At the DFT (r2SCAN) level, substitutional S on the Cu site at the coincidence-site interface of Al-terminated θ-CuAl2(001) and N-terminated WC-structured TaN(0001) (A = 1.08 nm² per solute, coincidence lattice of 3:15 surface meshes, azimuthal rotation 15°, TaN strained by 0.1% and -3.7%) (remark: not checked against measurements; an idealized interface, with no sites tried inside the TaN; the conductor would break within itself first; the fracture surfaces are metastable) shows a free-surface segregation energy from its most stable form, off the lattice sites beside an empty Cu site, in bulk CuAl2 (negative if bound) (solute on the CuAl2 fracture surface) of -2.88 eV.